Simulation summary

wurtzite aluminum nitride, defect pair of a substitutional Ge impurity at the Al site and a substitutional S impurity at the N site, charge +1, spin 1/2, about Cs symmetry, nucleus: Al with 4 N at 1.88 to 1.90 Å, 4.92 Å from the atom with the most spin, mean of 2 alike; DFT-HSE06 (remark: this charge is never the stable one; the isotropic part lacks core polarization); isotropic hyperfine parameter a for ²⁷Al 16.4 MHz; b(²⁷Al) = (A_∥ − A_iso)/2 1.00 MHz
a free-standing (100) film of 6 cation layers cut from polar orthorhombic (Pca21) Hf0.5Zr0.5O2, polar axis c, Hf and Zr in alternate planes, 1×2 cell, bare, doped with 2 Dy for Hf and 1 O vacancy per 51 Å² cell, dopants in the second cation layer at the face with the lower vacuum level before doping; PBEsol on r2SCAN+rVV10 geometries (remark: the same calculation in r2SCAN+rVV10 missed its lab check; the doped film is only metastable; the doped film is only metastable with the dopants in the middle; includes a rearrangement of a face with the dopants in the middle); energy change on moving Dy from the film's middle to the site, negative if favorable -0.064 eV per Dy
Ta(CH3)3Cl2* → Ta(CH3)3Cl* + Cl* step on Al3Ta(110) with Al termination and 7.2 Cl per nm² preadsorbed, periodic surface cell of 1.4 square nanometres; harmonic transition-state theory on optB88-vdW//rev-vdW-DF2 (remark: the same calculation in rev-vdW-DF2 missed its lab check on clean surfaces' barriers; the surface itself rearranges; the layer rearranges into a lower form than its reference; the layer has a lower arrangement that the search missed; the barrier may be far too high, as the path may not begin at the reactant's lowest pose; counts from the reactant's rearranged layer; may include a further rebuilding of the surface; only an estimate, as no saddle converged; may be too fast, as any rise to the separated fragments isn't counted); log10 k_f(200 °C) in s⁻¹ -5.4; log10 k_f(300 °C) in s⁻¹ -2.0; log10 k_f(400 °C) in s⁻¹ 0.4
aqueous-phase reaction in which H2SO5 oxidizes the Si-H bond of a Si(GeH3)3-H cluster used to model SiGe, 3 extra explicit H2O, preassociated etchant at 1 mol/L, concerted oxidation; LC-ωPBE-D3(BJ)/SMD//B3LYP-D4 (remark: this method missed its lab check); G(reactant complex) − G(separated reactants) at 25 °C 27.9 kJ mol⁻¹; Gibbs free energy of activation relative to the separated reactants at 25 °C (Si–O and H–O forming, Si–H and O–O breaking, 2 H transferred) 150.4 kJ mol⁻¹; relative free energy of the product complex (PC) at 25 °C, with the sum of the isolated reactants set to zero -407.9 kJ mol⁻¹
ZnInGaO4 in R3m, P on In's site, ordered model, charge +2, no free-carrier scattering, 1e20 defects/cm³; r2SCAN + T-matrix and Boltzmann transport (remark: this method missed its lab check on dopants that give free carriers; the defect's scattering is probably a little low; the real, disordered material conducts heat much less well); mean inverse phonon lifetime at 0.5 THz from defect-induced force-constant changes alone 0.033 ns⁻¹; mean inverse phonon lifetime at 1 THz from defect-induced force-constant changes alone 0.54 ns⁻¹; mean inverse phonon lifetime at 1.5 THz from defect-induced force-constant changes alone 2.8 ns⁻¹; mean inverse phonon lifetime at 2 THz from defect-induced force-constant changes alone 12 ns⁻¹
the second intermediate in the aqueous oxidation of the Ge-Si bond of GeH2(SiH3)-SiH3 (a cluster model of SiGe) by HO2⁻, 4 further explicit waters, etchant at 1 mol/L, multistep oxidation; at this point: with the bond broken and nothing in its place; ωB97M-V/SMD//B3LYP-D4; IAO net charge q(Ge) of the central atom -0.46 e; leaving Si atom charge (IAO) 1.00 e
amorphous In-Zn mixed oxide with a molar In-to-Zn ratio of 5:1, In atom (bonded to 6 O at 2.12 to 2.32 Å), sample 5, generated by quenching, no defect introduced; DFT-r2SCAN (remark: such values missed their lab check, which had only other elements; a learned potential made the glass); indium-115 quadrupolar coupling C_Q -144 MHz; electric field gradient asymmetry parameter 0.81
orthorhombic RhSi (rhodium silicide) in Pnma, Sb dissolved, element-rich limits at μ_i = μ_i(pure element) or where a vacancy formation energy reaches zero, other compounds neglected; RPBE on r2SCAN geometries (remark: the same calculation in r2SCAN missed its lab check); equilibrium activation energy Q for diffusion via Si vacancies in the Rh-rich limit, measured from its lowest-energy site 2.25 eV; equilibrium E_a for Si-vacancy-assisted diffusion from the ground-state site, Si-rich 3.83 eV
fluorine-passivated α-Al2O3(0001) with 10.2 fluorine atoms per nm², reaction Al(dmae)2* + F* + Hdmae(g) → Al(dmae)3* + HF(g) (dmae = 2-dimethylaminoethoxide) at a top Al atom (originally bonded to 3 F and 3 O), after surface restructuring, in a cell of 1.37 nm²; RPBE//r2SCAN+rVV10 (remark: not checked against measurements; the surface has many rebuilt forms, and lower ones may exist); energy change on ligand uptake 1.43 eV
WCl5⁻ formation by DEA to WCl5(py) with loss of pyridine in the gas phase, py: pyridine; B2GP-PLYP-D3(BJ)//ωB97X-D3(BJ) (remark: not checked against measurements); thermodynamic threshold energy at 0 K -1.82 eV
gas-phase addition pathway from MoO2Br2 + HCOOH to MoO(HCOO)(OH)Br2; PW6B95-D3(BJ)//ωB97X-D3(BJ) (remark: not checked against measurements); reaction enthalpy ΔH_r (298 K) 2.7 kJ mol⁻¹
adsorbed Al(CH3)ClI → adsorbed Al(CH3)Cl + adsorbed I on η2-CuAl(001) with Al/Cu termination, lattice axes labelled so that b < c < a; harmonic transition-state theory on rev-vdW-DF2 (remark: this method missed its lab check on barriers); log10 k_f(200 °C) in s⁻¹ 8.4; log10 k_f(300 °C) in s⁻¹ 9.2; log10 k_f(400 °C) in s⁻¹ 9.7; log10(k_rev/s⁻¹) at 300 °C, per site at unit coverages 9.1; reactive sticking coefficient at 300 °C (log10) 0.0
thermal atomic layer deposition of Mo on Mo(111) using Mo((CH3)3CN)2(N(CH3)2)2 followed by Al(CH3)3, doses: 10 Pa for 2 s then 100 Pa for 10 s, with 5 s purges; a mean-field microkinetic model on rev-vdW-DF2 (worse than guessing on published processes) (remark: this model missed its lab check; the model has no sink for the precursor's carbon, so any that stays limits growth; no growth of Mo, with solid C favoured; that may be false, as this functional puts deposition too far uphill); net areal density of Mo atoms added per cycle at 100 °C 0.00 atoms/nm²; net areal density of Mo atoms added per cycle at 200 °C 0.00 atoms/nm²; net areal density of Mo atoms added per cycle at 300 °C 0.00 atoms/nm²; net areal density of Mo atoms added per cycle at 400 °C 0.00 atoms/nm²
Zn0.67Mg0.33O with 2.08% cation-site Si doping compensated by 2.08% cation-site vacancies in the layered-hexagonal (h-BN-type) phase, layers held planar, relaxed lattice parameters and positions (zero stress), one Zn30Mg16SiO48 SQS, no configurational averaging; DFT-PBEsol (remark: not checked against measurements); energy relative to the wurtzite-type (B4) structure 43.0 meV per formula unit
TS2 for aqueous In–P hydrolysis of In(OH)2(H2O)-PH2 (InP cluster model) by H2O, 4 further explicit waters, in pure water, hydrolysis; at this point: In-P breaks; B3LYP-D4/C-PCM; In-P bond distance (bond to the leaving group) 3.519 Å; imag. freq. (abs. value) 37 cm⁻¹
hydroxylated monoclinic ZrO2(-111), with 4.5 bridging OH per nm², surface O atom (bonded to H and Zr, and to Si of the adsorbate; 0.4 Å above the adsorbate-free surface's top heavy atom) beside intact adsorbed SiHCl3, coverage 0.75 per nm²; r2SCAN+rVV10 (remark: at best metastable, as a reacted form is lower; a bond of the surface opens); O–H bond length 0.96 Å; O–Zr bond length 2.20 Å; O–Si bond length to the adsorbate 1.77 Å
zincblende gallium arsenide, defect pair of a substitutional Te impurity at the As site and the As vacancy, spin state with total moment 0 μB for defect charge +2 and 1 μB for defect charge +1; DFT-HSE06 (remark: one charge is never the lowest (negative U); one vibration describes it poorly; such values missed their lab check); S_HR in charge state +2, from the geometry of charge state +1 39; ħω_eff, charge state q = +2, along the +2/+1 configuration coordinate 11 meV; S_HR in charge state +1, from the geometry of charge state +2 41; ħω_eff, charge state q = +1, along the +2/+1 configuration coordinate 11 meV; 0 K emission peak width (FWHM) for capture of a CBM electron by the +2 charge state 0.12 eV; PL band width W(0 K) for hole capture by the +1 state 0.14 eV
HfO2 in the amorphous state, one triplet O2 molecule, guest in the most stable position of one cell, its centre 1.62 Å from the nearest atom of the empty glass, nearest guest–host pair O–Hf at 2.27 Å; r2SCAN on r2SCAN+rVV10 geometries (remark: not checked against measurements; a learned potential made the glass; bonds of the glass change; the search can miss sites where the gas takes an electron or reacts); energy of solution from the gas phase (negative if energetically favourable) 2.10 eV
interstitial H in non-crystalline In-Ga oxide of metal ratio In:Ga = 1:2, 180-atom cell, configuration 8; HSE06 + transition-state theory with r2SCAN prefactors (remark: a learned potential made the glass; the activation energy is too high, to judge by measurements); log10 of the defect diffusivity in cm²/s, charge +1, 100 °C -22.0; log10 of the defect diffusivity in cm²/s, charge +1, 200 °C -17.5; log10 of the defect diffusivity in cm²/s, charge +1, 300 °C -14.6; log10 of the defect diffusivity in cm²/s, charge +1, 400 °C -12.6
O vacancy near the interface of a-Al2O3 on ML MoS2, a-Al2O3 side, 3.7 Å from interface 1, site with 3 Al nearest neighbors; HISS (remark: one site in one model; includes a wider rearrangement of the stack; the defect moves or rebonds away from this site; not converged with the cell's size; a lower structure may be missing; the same calculation in HSE06 missed its lab check); effective correlation energy U for defect charge q = +1 -1.27 eV
H:Si(100)-2×1 with both atoms of every dimer singly terminated, reaction Si-H* + SiH2Me2 → Si-SiHMe2* + H2 (ligand exchange on a hydrogen-ended surface), computational cell spanning 1.18 nm^2; HSE06-D3(BJ)//r2SCAN+rVV10 (remark: its k-points omit Γ, so the gap may be too wide); theoretical E_gap (thin slab, incl. surface states, before reaction) 2.12 eV; pre-reaction HOMO level of the slab relative to E_vac -5.50 eV; position of the initial slab's lowest empty electronic state relative to E_vac -3.38 eV; theoretical band gap E_g of the thin slab with surface states at the transition-state geometry 1.57 eV; theoretical HOMO–LUMO gap of the thin slab after reaction (including surface states, any gaseous by-product removed) 2.12 eV; energy of the slab's highest occupied state with respect to vacuum after reaction and desorption of any gaseous byproduct -5.21 eV
GaN(10-10) (clean surface), surface Ga atom (bonded to 3 N, and to P of the adsorbate; 0.1 Å below the adsorbate-free surface's top heavy atom) beside intact adsorbed PH3, surface coverage 1.01 nm⁻²; PBEsol ΔSCF on r2SCAN+rVV10 geometries (remark: its lab check passed, but had no case like this; its calibration, in a metal, may not carry over); BE(Ga 2p3/2) relative to E_vac of the surface prior to adsorption (single-line experimental calibration) 1121.88 eV
surface step SiI2OH* → SiI2* + OH* on molybdenum/silicon-terminated tetragonal MoSi2(110); RPBE//rev-vdW-DF2; energy barrier for the surface reaction from the adsorbed initial state 1.01 eV
4H-SiC in P63mc, Be on Si's site next to Ga on Si's site, in its lowest form at each charge; HSEsol (remark: the spin is unsure; not checked against measurements); algebraically smallest eigenvalue of P_ij, the elastic dipole tensor, in the 0 charge state (positive if the crystal expands) -5.7 eV; P_2 (q = 0), elastic dipole tensor eigenvalue with P_1 ≤ P_2 ≤ P_3 (positive for expansion) 6.4 eV; highest principal component of the elastic dipole tensor, P_max (charge state 0, positive for expansion of the host) 12.7 eV